revTPSS gives TaNb3PN3 (Pm) (remark: doubtful: it includes the strain energy of another functional's geometry) a mixing energy relative to TaNb3N4 and TaNb3P4 in the Pmm2 structure of 206.6 meV per atom.